Relaxed structures from a DFT study of these cases:
- interstitial H in Ta4N5 (I4/m)
- a neutral N vacancy in Ta4N5 (I4/m); the lowest of the inequivalent N sites
- H trapped at a vacancy of N in Ta4N5 (I4/m); the lowest of the inequivalent N sites
- a neutral Ta vacancy in Ta4N5 (I4/m)
- H trapped at a vacancy of Ta in Ta4N5 (I4/m)
- H migration by the interstitial mechanism in Ta4N5 (I4/m)

They can include metastable forms, forms that only their symmetry keeps from distorting, and reference structures, such as a clean host or a free molecule. Many lattices were held, and may come from another functional. Learned potentials proposed many of the starting structures, and made any amorphous part.

A supercell (1 H, 75 N and 60 Ta atoms), relaxed in r2SCAN:
136
Lattice="10.3099 -3.4366 6.411 -3.4366 -10.3099 -6.411 3.4366 10.3099 -6.411" pbc="T T T"
Ta 1.947 -0.721 -10.732
N 0 -0.001 -10.683
Ta 0.721 1.947 -10.731
N -0.641 -2.136 -8.567
N 6.222 -2.099 -8.559
N 2.138 -0.642 -8.568
N 2.101 6.22 -8.558
N 0.626 -4.75 -8.548
N 3.433 -3.435 -8.541
Ta 1.48 -2.709 -8.5
Ta 4.168 -1.505 -8.544
N 4.749 0.626 -8.548
Ta 2.709 1.481 -8.502
N 3.435 3.434 -8.542
Ta 1.504 4.167 -8.546
Ta -0.723 -8.796 -6.422
N 0.02 -6.876 -6.407
Ta -1.943 -6.18 -6.409
Ta 4.908 -6.136 -6.41
N 2.803 -5.564 -6.411
Ta 0.723 -4.943 -6.411
N -1.299 -4.072 -6.413
N 5.574 -4.065 -6.411
N 1.323 -2.811 -6.403
N 8.234 -2.833 -6.403
Ta 6.18 -1.945 -6.41
N 4.073 -1.3 -6.413
Ta 1.937 -0.722 -6.416
Ta 8.795 -0.723 -6.421
N 0 0 -6.413
N 6.875 0.02 -6.408
Ta 4.943 0.722 -6.413
N 2.81 1.32 -6.403
Ta 0.722 1.938 -6.415
N 5.563 2.803 -6.411
N 4.065 5.572 -6.411
N 2.834 8.232 -6.403
Ta 1.484 -9.584 -4.27
N -0.636 -9.006 -4.255
Ta 4.162 -8.365 -4.27
N 2.127 -7.503 -4.274
N 4.748 -6.245 -4.274
Ta 2.712 -5.383 -4.267
Ta 9.589 -5.385 -4.321
N 0.622 -4.752 -4.276
N 7.509 -4.741 -4.254
Ta 5.39 -4.164 -4.27
N 3.443 -3.444 -4.281
Ta 1.495 -2.726 -4.311
Ta 8.363 -2.716 -4.322
N -0.635 -2.124 -4.254
N 6.235 -2.122 -4.264
Ta 4.149 -1.498 -4.29
N 2.124 -0.636 -4.254
N 9.005 -0.636 -4.254
N 4.752 0.621 -4.277
Ta 2.726 1.494 -4.309
Ta 9.584 1.483 -4.274
N 7.504 2.125 -4.272
Ta 5.383 2.711 -4.267
N 3.444 3.442 -4.28
Ta 1.499 4.148 -4.289
Ta 8.364 4.162 -4.266
N 6.244 4.747 -4.274
Ta 4.163 5.389 -4.271
N 2.122 6.235 -4.265
N 4.742 7.509 -4.255
H 0 -0.001 -3.353
N 0 -0.001 -2.316
N 5.562 -10.929 -2.164
N 1.312 -2.818 -2.164
N 8.173 -2.794 -2.157
N 10.952 -1.302 -2.156
N 2.819 1.313 -2.163
N 10.928 5.561 -2.163
N 8.21 -9.658 -2.146
Ta 6.143 -8.827 -2.137
N 4.066 -8.181 -2.137
Ta 1.938 -7.595 -2.142
Ta 8.807 -7.604 -2.135
N 6.876 -6.871 -2.13
Ta 4.936 -6.152 -2.143
N 2.808 -5.565 -2.136
Ta 0.732 -4.92 -2.14
Ta 7.602 -4.918 -2.09
N 5.562 -4.063 -2.136
Ta 6.142 -1.933 -2.133
N 4.089 -1.339 -2.148
Ta 2.043 -0.779 -2.07
Ta 8.831 -0.728 -2.088
N 6.877 -0.003 -2.129
Ta 4.92 0.729 -2.139
N 9.684 1.311 -2.138
Ta 7.595 1.937 -2.14
Ta 0.78 2.042 -2.071
N 5.566 2.807 -2.136
N 8.181 4.066 -2.135
Ta 6.152 4.936 -2.142
Ta 8.827 6.143 -2.141
N 7.476 -11.669 0.008
N 6.246 -9.009 0
Ta 4.174 -8.344 0.001
N 4.747 -6.241 -0.001
Ta 2.7 -5.402 0
Ta 9.59 -5.374 -0.004
N 7.501 -4.758 0.008
Ta 5.367 -4.16 0
N 3.435 -3.456 0.004
Ta 1.515 -2.714 -0.011
Ta 8.373 -2.716 -0.005
N 6.238 -2.137 -0.001
Ta 4.131 -1.492 0.001
N 2.077 -0.603 0.008
N 8.988 -0.626 0.008
N 4.737 0.628 0.001
N 11.61 0.636 -0.002
Ta 9.588 1.506 0.001
N 7.506 2.126 -0.001
Ta 5.402 2.698 -0.001
Ta 12.255 2.743 0.002
N 10.291 3.438 0.005
Ta 11.033 5.358 -0.009
N 8.189 -9.673 2.146
Ta 8.812 -7.586 2.122
N 6.866 -6.879 2.129
Ta 7.584 -4.931 2.101
N 5.559 -4.058 2.135
Ta 6.161 -1.939 2.121
N 4.075 -1.315 2.146
Ta 8.817 -0.711 2.099
N 6.868 0.006 2.13
N 9.689 1.314 2.137
N 8.186 -2.801 2.158
N 10.945 -1.314 2.157
Ta 9.531 -5.48 4.34
Ta 8.268 -2.659 4.342

A supercell (1 H, 75 N and 60 Ta atoms), relaxed in r2SCAN:
136
Lattice="10.3099 -3.4366 6.411 -3.4366 -10.3099 -6.411 3.4366 10.3099 -6.411" pbc="T T T"
Ta 1.945 -0.73 -10.724
N 0.005 0.002 -10.693
Ta 0.721 1.947 -10.708
Ta 4.156 -1.491 -8.552
Ta 1.484 4.163 -8.551
N 0.648 -4.746 -8.548
N 3.441 -3.43 -8.549
Ta 1.492 -2.707 -8.546
N -0.63 -2.13 -8.548
N 6.245 -2.117 -8.546
N 2.126 -0.635 -8.548
N 4.744 0.694 -8.548
Ta 2.694 1.473 -8.544
N 3.428 3.401 -8.548
N 2.109 6.247 -8.547
N 2.818 -5.54 -6.466
Ta -0.721 -8.815 -6.395
Ta 1.944 -7.584 -6.375
N -0.004 -6.874 -6.404
Ta -1.947 -6.152 -6.397
Ta 4.952 -6.154 -6.378
Ta 0.718 -4.932 -6.367
N -1.312 -4.067 -6.421
N 5.56 -4.061 -6.438
N 1.314 -2.813 -6.432
N 8.183 -2.803 -6.407
Ta 6.15 -1.94 -6.389
N 4.072 -1.296 -6.419
Ta 1.944 -0.728 -6.374
Ta 8.812 -0.716 -6.421
N 0.003 0.002 -6.405
N 6.873 0.006 -6.402
Ta 4.939 0.735 -6.371
N 2.807 1.313 -6.42
Ta 0.721 1.946 -6.392
Ta 7.61 1.952 -6.391
N 5.562 2.821 -6.437
N 4.064 5.555 -6.442
N 2.804 8.176 -6.415
Ta 6.113 4.904 -6.289
Ta 2.675 -5.404 -4.395
Ta 1.499 -9.574 -4.314
N -0.63 -8.999 -4.263
Ta 4.174 -8.36 -4.292
Ta 9.59 -5.373 -4.28
N 7.499 -4.751 -4.272
Ta 5.384 -4.156 -4.323
N 3.428 -3.459 -4.294
Ta 1.493 -2.7 -4.308
Ta 8.369 -2.723 -4.274
N -0.635 -2.134 -4.269
N 6.245 -2.123 -4.263
Ta 4.148 -1.514 -4.287
N 2.12 -0.623 -4.253
N 9 -0.635 -4.277
N 4.745 0.631 -4.251
Ta 2.715 1.494 -4.294
Ta 9.578 1.49 -4.282
N 7.499 2.129 -4.263
Ta 5.379 2.726 -4.311
N 3.432 3.436 -4.282
Ta 1.489 4.158 -4.286
Ta 8.39 4.155 -4.301
Ta 4.155 5.378 -4.318
N 2.124 6.243 -4.265
N 4.749 7.497 -4.253
N 2.126 -7.49 -4.249
N 4.733 -6.228 -4.246
N 0.626 -4.755 -4.244
N 6.255 4.769 -4.219
N 5.56 -10.934 -2.14
N 8.178 -9.674 -2.136
Ta 6.13 -8.816 -2.139
N 4.039 -8.181 -2.136
Ta 1.975 -7.637 -2.138
Ta 8.853 -7.622 -2.139
N 6.935 -6.88 -2.138
Ta 5.012 -6.213 -2.142
N 2.857 -5.337 -2.137
Ta 0.656 -4.946 -2.138
Ta 7.612 -4.894 -2.136
H 3.217 -4.37 -2.137
N 5.575 -4.101 -2.135
N 1.308 -2.812 -2.138
N 8.2 -2.81 -2.14
Ta 6.157 -1.948 -2.142
N 4.073 -1.319 -2.135
N 10.94 -1.314 -2.139
Ta 1.947 -0.721 -2.136
Ta 8.818 -0.729 -2.132
N -0.001 -0.002 -2.135
N 6.873 0.004 -2.137
Ta 4.93 0.719 -2.137
N 2.804 1.311 -2.139
N 9.679 1.302 -2.136
Ta 0.722 1.944 -2.134
Ta 7.606 1.949 -2.14
N 5.566 2.785 -2.137
N 8.189 4.073 -2.134
Ta 6.162 4.919 -2.137
N 10.949 5.563 -2.138
Ta 8.829 6.164 -2.143
N 7.5 -11.627 -0.011
N 6.252 -9.002 -0.004
N 4.734 -6.227 -0.03
Ta 9.59 -5.373 0.005
N 7.5 -4.753 -0.001
N 3.429 -3.46 0.023
Ta 1.494 -2.7 0.033
Ta 8.367 -2.722 -0.005
N 6.242 -2.128 -0.014
Ta 4.148 -1.515 0.017
N 2.121 -0.621 -0.021
N 8.997 -0.634 0.006
N 4.746 0.631 -0.023
N 11.617 0.623 -0.006
Ta 9.579 1.492 0.009
N 7.499 2.131 -0.013
Ta 12.255 2.703 0.017
N 10.319 3.433 0.009
Ta 11.034 5.383 0.008
Ta 5.384 -4.158 0.055
N 8.182 -9.687 2.141
Ta 8.819 -7.607 2.123
N 6.883 -6.879 2.129
Ta 7.596 -4.928 2.129
N 8.181 -2.8 2.135
Ta 6.151 -1.937 2.12
N 4.07 -1.298 2.143
N 10.938 -1.317 2.149
Ta 8.814 -0.715 2.141
N 6.873 0.007 2.128
N 9.691 1.31 2.139
N 5.558 -4.058 2.162
Ta 9.592 -5.382 4.276
Ta 8.363 -2.71 4.278

A supercell (1 H, 75 N and 60 Ta atoms), relaxed in r2SCAN:
136
Lattice="10.3099 -3.4366 6.411 -3.4366 -10.3099 -6.411 3.4366 10.3099 -6.411" pbc="T T T"
Ta 1.935 -0.713 -10.703
Ta 0.726 1.958 -10.67
N 3.428 -3.446 -8.56
Ta 1.471 -2.721 -8.568
Ta 4.149 -1.499 -8.569
Ta 2.686 1.437 -8.568
N 3.42 3.338 -8.564
Ta 1.476 4.157 -8.568
N 0.627 -4.756 -8.524
N -0.644 -2.121 -8.542
N 6.217 -2.106 -8.534
N 2.113 -0.656 -8.524
N 4.74 0.612 -8.542
N 2.162 6.248 -8.54
N 4.106 5.592 -6.463
N 2.836 8.189 -6.454
Ta -0.728 -8.819 -6.4
Ta 1.939 -7.6 -6.388
N 0.003 -6.874 -6.401
Ta -1.936 -6.153 -6.425
N 2.806 -5.568 -6.439
Ta 0.727 -4.929 -6.367
N -1.298 -4.074 -6.405
N 5.566 -4.07 -6.413
N 1.324 -2.81 -6.442
N 8.179 -2.791 -6.426
Ta 6.137 -1.942 -6.358
N 4.063 -1.319 -6.431
Ta 8.818 -0.71 -6.384
N 0 -0.005 -6.394
N 6.868 -0.002 -6.396
Ta 4.926 0.721 -6.39
N 2.796 1.299 -6.415
Ta 0.716 1.943 -6.409
Ta 7.585 1.943 -6.414
N 5.552 2.807 -6.423
Ta 6.159 4.929 -6.358
Ta 1.947 -0.729 -6.341
Ta 4.969 7.624 -6.244
Ta 1.505 -9.587 -4.284
N -0.628 -9 -4.278
Ta 4.156 -8.375 -4.301
N 2.133 -7.501 -4.272
N 4.765 -6.244 -4.284
Ta 2.728 -5.39 -4.288
Ta 9.585 -5.371 -4.296
N 0.634 -4.763 -4.266
N 7.501 -4.738 -4.268
Ta 5.372 -4.15 -4.261
N 3.43 -3.441 -4.267
N 10.31 -3.425 -4.281
Ta 1.499 -2.714 -4.336
Ta 8.378 -2.714 -4.306
N -0.618 -2.127 -4.268
N 6.248 -2.112 -4.26
Ta 4.157 -1.495 -4.287
N 8.993 -0.627 -4.257
N 4.736 0.627 -4.264
Ta 2.706 1.507 -4.26
Ta 9.59 1.491 -4.288
N 7.509 2.135 -4.269
Ta 5.385 2.707 -4.296
N 3.431 3.432 -4.275
Ta 8.37 4.164 -4.271
N 6.253 4.756 -4.273
Ta 4.158 5.35 -4.273
N 2.134 6.245 -4.303
N 2.103 -0.627 -4.249
Ta 1.482 4.171 -4.247
N 4.773 7.489 -4.22
N 4.084 -8.202 -2.152
Ta 8.82 -7.594 -2.169
Ta 4.919 -6.148 -2.159
Ta 0.708 -5.117 -2.216
Ta 6.141 -1.944 -2.16
Ta 1.948 -0.679 -2.166
Ta 0.728 1.965 -2.157
Ta 6.148 4.917 -2.18
Ta 8.819 6.156 -2.16
N 5.568 -10.931 -2.14
N 8.192 -9.674 -2.125
Ta 6.152 -8.807 -2.117
Ta 1.999 -7.65 -2.142
N 6.876 -6.861 -2.143
N 2.795 -5.599 -2.118
Ta 7.603 -4.925 -2.15
N 5.557 -4.068 -2.127
N 1.36 -2.791 -2.121
N 8.172 -2.793 -2.141
N 4.053 -1.302 -2.121
N 10.935 -1.329 -2.123
Ta 8.811 -0.718 -2.132
N 6.87 0.005 -2.138
Ta 4.929 0.726 -2.145
N 2.812 1.33 -2.123
N 9.691 1.31 -2.15
Ta 7.607 1.95 -2.117
N 5.572 2.794 -2.135
N 8.187 4.07 -2.126
N 10.909 5.593 -2.135
H 0.488 -3.17 -1.698
N 7.497 -11.608 -0.004
N 6.245 -8.983 0.002
N 4.749 -6.244 -0.012
Ta 9.583 -5.385 0.023
N 7.506 -4.747 -0.02
Ta 5.382 -4.154 0.006
N 3.445 -3.433 0.028
Ta 8.369 -2.716 0.026
N 6.247 -2.124 -0.027
Ta 4.171 -1.478 0.048
N 2.124 -0.629 -0.028
N 8.992 -0.621 -0.019
N 4.746 0.631 -0.012
N 11.627 0.638 0.005
Ta 9.604 1.502 -0.014
N 7.504 2.124 0
Ta 12.268 2.724 -0.02
N 10.321 3.445 -0.01
Ta 8.367 4.163 0.012
Ta 11.04 5.387 0.024
N 8.186 -9.681 2.113
N 6.869 -6.868 2.143
Ta 7.596 -4.921 2.118
N 5.559 -4.058 2.126
N 8.178 -2.792 2.146
Ta 6.142 -1.938 2.109
N 10.934 -1.304 2.123
Ta 8.825 -0.716 2.099
N 6.879 -0.006 2.122
N 9.678 1.314 2.141
Ta 8.799 -7.596 2.184
N 4.056 -1.313 2.157
Ta 9.49 -5.259 4.226
N 10.288 -3.382 4.258
Ta 8.309 -2.669 4.272

A supercell (1 H, 75 N and 60 Ta atoms), relaxed in r2SCAN:
136
Lattice="10.3099 -3.4366 6.411 -3.4366 -10.3099 -6.411 3.4366 10.3099 -6.411" pbc="T T T"
Ta 1.943 -0.725 -10.669
N -0.001 -0.013 -10.694
Ta 0.718 1.941 -10.71
N 0.623 -4.755 -8.57
N 4.738 0.622 -8.558
N 2.124 6.265 -8.556
N 3.442 -3.449 -8.545
Ta 1.499 -2.718 -8.534
N -0.623 -2.129 -8.526
N 6.234 -2.115 -8.55
Ta 4.153 -1.503 -8.539
N 2.117 -0.632 -8.55
Ta 2.708 1.495 -8.531
N 3.431 3.425 -8.538
Ta 1.484 4.154 -8.531
Ta -0.702 -8.787 -6.39
Ta 1.95 -7.594 -6.423
N 0.007 -6.852 -6.417
Ta -1.948 -6.149 -6.428
N 2.809 -5.555 -6.396
Ta 0.726 -4.918 -6.447
N -1.311 -4.068 -6.387
N 5.531 -4.047 -6.432
N 1.311 -2.805 -6.401
N 8.174 -2.803 -6.432
Ta 6.143 -1.951 -6.407
N 4.06 -1.305 -6.403
Ta 1.934 -0.722 -6.422
Ta 8.816 -0.718 -6.372
N 6.871 -0.008 -6.408
Ta 4.934 0.725 -6.426
N 2.809 1.312 -6.42
Ta 0.721 1.947 -6.39
Ta 7.588 1.939 -6.393
N 5.558 2.817 -6.403
N 4.067 5.575 -6.402
N 2.714 8.114 -6.359
Ta 1.48 -9.58 -4.284
N -0.635 -8.991 -4.252
Ta 4.159 -8.355 -4.265
N 2.124 -7.506 -4.273
N 4.75 -6.25 -4.256
Ta 2.72 -5.382 -4.287
N 7.499 -4.758 -4.278
N 0.638 -4.748 -4.274
Ta 5.374 -4.165 -4.314
N 3.442 -3.431 -4.286
Ta 1.504 -2.729 -4.278
Ta 8.366 -2.717 -4.261
N -0.638 -2.136 -4.256
N 6.242 -2.13 -4.278
Ta 4.164 -1.477 -4.261
N 2.132 -0.642 -4.259
N 8.984 -0.624 -4.282
N 4.748 0.633 -4.27
Ta 2.709 1.476 -4.303
Ta 9.583 1.503 -4.262
N 7.494 2.118 -4.28
Ta 5.371 2.714 -4.281
N 3.438 3.433 -4.279
Ta 1.507 4.15 -4.28
Ta 8.352 4.164 -4.306
N 6.231 4.737 -4.271
Ta 4.152 5.397 -4.274
N 2.118 6.237 -4.27
N 4.744 7.516 -4.284
Ta 9.574 -5.395 -4.24
Ta 6.14 -8.817 -2.169
N 2.799 -5.565 -2.159
Ta 7.598 -4.916 -2.157
N 1.359 -2.871 -2.18
Ta 8.818 -0.728 -2.188
Ta 7.587 1.943 -2.169
N 5.564 -10.937 -2.117
N 8.191 -9.665 -2.149
N 4.062 -8.183 -2.123
Ta 1.948 -7.605 -2.12
Ta 8.804 -7.594 -2.112
N 6.868 -6.866 -2.134
Ta 4.93 -6.149 -2.126
Ta 0.71 -4.949 -2.107
N 5.569 -4.075 -2.14
N 8.199 -2.804 -2.115
Ta 6.156 -1.956 -2.142
N 4.059 -1.311 -2.136
N 10.941 -1.317 -2.143
Ta 1.899 -0.747 -2.096
N 6.873 -0.005 -2.146
Ta 4.926 0.715 -2.113
N 2.782 1.292 -2.131
N 9.67 1.306 -2.123
Ta 0.744 1.993 -2.142
N 5.554 2.806 -2.149
N 8.175 4.075 -2.143
Ta 6.147 4.926 -2.101
N 10.989 5.584 -2.129
Ta 8.835 6.145 -2.132
H 0.602 -1.2 -0.927
N 7.504 -11.633 -0.011
N 6.241 -9.006 -0.01
N 4.748 -6.248 -0.016
Ta 2.712 -5.372 -0.029
Ta 9.58 -5.38 0.014
N 7.499 -4.746 -0.01
Ta 5.387 -4.171 0.037
N 3.437 -3.436 0.008
N 10.301 -3.435 0.015
Ta 1.495 -2.706 -0.041
Ta 8.352 -2.713 0.033
N 6.232 -2.123 0.002
Ta 4.161 -1.498 -0.017
N 8.996 -0.644 -0.022
N 4.77 0.634 0.009
N 11.62 0.611 0.012
Ta 9.575 1.48 0.016
N 7.508 2.134 -0.013
Ta 12.236 2.686 -0.038
N 10.308 3.424 -0.004
Ta 8.372 4.162 0.018
Ta 11 5.375 0.025
N 2.228 -0.584 0.069
N 8.17 -9.678 2.131
N 6.87 -6.882 2.14
Ta 7.573 -4.954 2.13
N 8.178 -2.813 2.117
Ta 6.159 -1.926 2.136
N 4.074 -1.305 2.14
N 10.929 -1.292 2.14
Ta 8.803 -0.709 2.139
N 6.863 0.019 2.141
N 9.682 1.325 2.127
Ta 8.827 -7.604 2.164
N 5.551 -4.057 2.156
N 10.267 -3.322 4.115
Ta 8.333 -2.677 4.209
Ta 9.657 -5.345 4.266

A supercell (1 H, 75 N and 60 Ta atoms), relaxed in r2SCAN:
136
Lattice="10.3099 -3.4366 6.411 -3.4366 -10.3099 -6.411 3.4366 10.3099 -6.411" pbc="T T T"
Ta 1.942 -0.707 -10.7
N 0.004 0.01 -10.697
Ta 0.726 1.953 -10.714
N 3.422 -3.43 -8.553
Ta 1.458 -2.707 -8.554
Ta 4.154 -1.497 -8.575
Ta 2.705 1.472 -8.552
N 3.433 3.403 -8.554
Ta 1.5 4.168 -8.572
N 0.632 -4.752 -8.515
N -0.648 -2.123 -8.545
N 6.226 -2.116 -8.531
N 2.121 -0.64 -8.524
N 4.75 0.624 -8.548
N 2.114 6.242 -8.533
N 2.852 8.167 -6.463
Ta -0.743 -8.836 -6.373
Ta 1.944 -7.602 -6.416
N -0.002 -6.891 -6.399
Ta -1.935 -6.155 -6.421
Ta 4.925 -6.144 -6.391
N 2.802 -5.57 -6.431
Ta 0.716 -4.948 -6.36
N -1.3 -4.077 -6.422
N 5.563 -4.071 -6.411
N 1.327 -2.81 -6.438
N 8.18 -2.803 -6.429
Ta 6.142 -1.943 -6.368
N 4.071 -1.306 -6.433
Ta 1.954 -0.716 -6.35
Ta 8.816 -0.721 -6.39
N 0.003 0.004 -6.398
N 6.872 0 -6.406
Ta 4.936 0.727 -6.417
N 2.808 1.321 -6.432
Ta 0.722 1.95 -6.381
N 5.558 2.807 -6.403
Ta 6.161 4.91 -6.357
N 4.097 5.575 -6.43
Ta 4.999 7.564 -6.194
Ta 1.515 -2.702 -4.351
Ta 1.509 -9.585 -4.266
N -0.627 -8.992 -4.253
Ta 4.153 -8.368 -4.272
N 2.133 -7.497 -4.275
N 4.759 -6.236 -4.272
Ta 2.714 -5.39 -4.273
Ta 9.592 -5.369 -4.307
N 0.628 -4.743 -4.268
N 7.507 -4.738 -4.265
Ta 5.368 -4.146 -4.27
N 3.435 -3.437 -4.272
Ta 8.38 -2.71 -4.303
N -0.613 -2.119 -4.295
N 6.256 -2.112 -4.267
Ta 4.169 -1.486 -4.282
N 2.113 -0.624 -4.258
N 8.994 -0.626 -4.258
N 4.732 0.638 -4.271
Ta 2.699 1.501 -4.306
Ta 9.586 1.491 -4.271
N 7.513 2.135 -4.277
Ta 5.388 2.709 -4.269
N 3.425 3.422 -4.272
Ta 8.359 4.167 -4.276
N 6.251 4.755 -4.261
Ta 4.155 5.338 -4.264
N 2.131 6.251 -4.29
Ta 1.477 4.175 -4.246
N 4.781 7.491 -4.201
N 4.069 -8.192 -2.152
Ta 8.827 -7.606 -2.177
Ta 4.934 -6.151 -2.152
Ta 0.71 -4.986 -2.184
Ta 7.605 -4.928 -2.157
Ta 6.151 -1.943 -2.167
Ta 1.981 -0.643 -2.184
N 9.69 1.321 -2.152
Ta 6.155 4.934 -2.171
Ta 8.811 6.162 -2.153
N 5.559 -10.932 -2.14
N 8.184 -9.688 -2.121
Ta 6.156 -8.816 -2.114
Ta 1.959 -7.603 -2.128
N 6.884 -6.871 -2.145
N 2.795 -5.574 -2.11
N 5.565 -4.067 -2.13
N 1.42 -2.87 -2.141
N 8.184 -2.796 -2.142
N 4.069 -1.31 -2.116
N 10.953 -1.3 -2.133
Ta 8.822 -0.717 -2.132
N 6.877 0.002 -2.136
Ta 4.936 0.716 -2.13
N 2.806 1.309 -2.134
Ta 0.688 1.912 -2.137
Ta 7.596 1.95 -2.11
N 5.56 2.803 -2.136
N 8.179 4.069 -2.123
N 10.891 5.579 -2.131
H 0.782 -2.294 -1.545
N 7.491 -11.624 -0.019
N 6.241 -8.995 0.014
Ta 4.154 -8.365 -0.03
N 4.756 -6.247 -0.013
Ta 9.594 -5.377 0.024
N 7.517 -4.749 -0.029
Ta 5.393 -4.163 0.01
N 3.471 -3.447 0.044
Ta 8.368 -2.71 0.02
N 6.252 -2.128 -0.026
N 2.136 -0.662 -0.029
N 8.992 -0.622 -0.018
N 4.744 0.632 0.004
N 11.617 0.641 -0.005
Ta 9.599 1.5 -0.032
N 7.506 2.123 0.018
Ta 12.266 2.737 0.02
N 10.31 3.444 0.006
Ta 11.041 5.384 0.036
Ta 4.181 -1.48 0.051
N 8.181 -9.679 2.122
Ta 8.794 -7.581 2.149
N 6.853 -6.87 2.127
Ta 7.585 -4.922 2.105
N 5.556 -4.057 2.133
N 8.175 -2.797 2.143
Ta 6.141 -1.934 2.124
Ta 8.83 -0.722 2.106
N 6.885 -0.003 2.131
N 9.671 1.311 2.132
N 4.055 -1.309 2.156
N 10.934 -1.308 2.152
Ta 9.38 -5.407 4.178
N 10.275 -3.479 4.251
Ta 8.356 -2.687 4.268

A supercell (1 H, 74 N and 60 Ta atoms), relaxed in r2SCAN:
135
Lattice="10.3099 -3.4366 6.411 -3.4366 -10.3099 -6.411 3.4366 10.3099 -6.411" pbc="T T T"
Ta 1.921 -0.726 -10.692
N 0.003 0.004 -10.686
Ta 0.709 1.998 -10.685
N 3.432 -3.434 -8.55
N 6.245 -2.119 -8.566
N 2.122 -0.629 -8.573
Ta 2.707 1.53 -8.601
N 3.426 3.461 -8.576
Ta 1.451 4.156 -8.576
N 0.635 -4.756 -8.529
Ta 1.485 -2.721 -8.513
N -0.629 -2.125 -8.53
Ta 4.152 -1.488 -8.518
N 4.726 0.636 -8.539
N 2.14 6.231 -8.528
Ta 8.829 -0.742 -6.463
Ta -0.728 -8.777 -6.358
Ta 1.938 -7.595 -6.39
N -0.011 -6.849 -6.383
Ta -1.987 -6.153 -6.382
Ta 4.919 -6.145 -6.378
N 2.807 -5.563 -6.436
Ta 0.732 -4.936 -6.37
N -1.295 -4.08 -6.432
N 5.566 -4.066 -6.43
N 1.317 -2.811 -6.394
N 8.18 -2.814 -6.391
Ta 6.15 -1.94 -6.446
N 4.061 -1.317 -6.395
Ta 1.935 -0.718 -6.447
N 0 -0.006 -6.412
N 6.881 -0.005 -6.426
Ta 4.925 0.721 -6.389
N 2.797 1.309 -6.439
Ta 7.587 1.932 -6.428
Ta 0.722 1.954 -6.401
N 5.569 2.803 -6.413
Ta 6.157 4.929 -6.371
N 4.071 5.55 -6.435
N 2.807 8.182 -6.429
Ta 1.501 -9.587 -4.273
N -0.634 -9.006 -4.274
Ta 4.15 -8.375 -4.274
N 2.13 -7.49 -4.276
N 4.766 -6.258 -4.271
H -1.985 -6.049 -4.273
Ta 2.723 -5.372 -4.28
Ta 9.579 -5.381 -4.272
N 0.638 -4.729 -4.272
N 7.497 -4.748 -4.276
Ta 5.389 -4.164 -4.28
N 3.449 -3.434 -4.277
Ta 1.511 -2.709 -4.281
Ta 8.373 -2.704 -4.273
N -0.599 -2.053 -4.277
N 6.232 -2.135 -4.273
Ta 4.159 -1.487 -4.278
N 8.977 -0.657 -4.275
N 2.144 -0.621 -4.271
N 4.775 0.628 -4.276
Ta 9.714 1.349 -4.274
Ta 2.722 1.481 -4.275
N 7.63 2.122 -4.275
Ta 5.37 2.713 -4.272
N 3.445 3.436 -4.274
Ta 1.52 4.162 -4.274
Ta 8.391 4.157 -4.281
N 6.259 4.741 -4.272
Ta 4.174 5.399 -4.28
N 2.12 6.247 -4.275
N 4.74 7.515 -4.271
N 5.555 -10.93 -2.158
Ta 1.938 -7.594 -2.162
Ta 8.831 -7.589 -2.163
Ta 4.918 -6.146 -2.166
Ta 0.731 -4.934 -2.174
Ta 7.593 -4.94 -2.168
N 1.315 -2.808 -2.158
N 8.181 -2.815 -2.158
N 4.063 -1.317 -2.155
Ta 4.924 0.721 -2.163
Ta 6.158 4.929 -2.174
Ta 8.816 6.155 -2.163
N 8.173 -9.677 -2.131
Ta 6.16 -8.815 -2.121
N 4.071 -8.191 -2.142
N 6.872 -6.876 -2.142
N 2.805 -5.564 -2.116
N 5.568 -4.069 -2.122
Ta 6.15 -1.941 -2.102
N 10.924 -1.353 -2.102
Ta 1.936 -0.718 -2.096
Ta 8.827 -0.741 -2.089
N 0 -0.009 -2.138
N 6.879 -0.004 -2.125
N 2.797 1.308 -2.111
N 9.654 1.308 -2.133
Ta 7.587 1.933 -2.122
Ta 0.721 1.952 -2.148
N 5.567 2.804 -2.135
N 8.182 4.063 -2.127
N 10.945 5.569 -2.12
N 7.488 -11.662 -0.036
N 6.217 -9.002 -0.005
N 4.747 -6.248 -0.015
Ta 9.58 -5.399 0.038
N 7.509 -4.739 -0.017
Ta 5.381 -4.156 0.029
N 3.433 -3.435 0.003
Ta 1.486 -2.722 -0.03
Ta 8.379 -2.716 -0.033
N 6.244 -2.117 0.015
Ta 4.152 -1.489 -0.029
N 2.119 -0.627 0.02
N 8.992 -0.621 0.021
N 4.724 0.636 -0.009
N 11.61 0.633 -0.006
Ta 9.595 1.493 -0.018
N 7.509 2.12 0.004
Ta 12.265 2.721 0.025
N 10.308 3.433 0.005
Ta 11.029 5.37 0.026
Ta 8.795 -7.519 2.136
N 6.849 -6.884 2.136
Ta 7.616 -4.923 2.139
N 5.555 -4.072 2.139
N 8.174 -2.804 2.136
Ta 6.155 -1.954 2.134
N 4.081 -1.303 2.137
N 10.959 -1.314 2.137
Ta 8.828 -0.722 2.138
N 6.873 -0.01 2.137
N 9.686 1.3 2.136
Ta 9.579 -5.401 4.232
Ta 8.379 -2.716 4.304
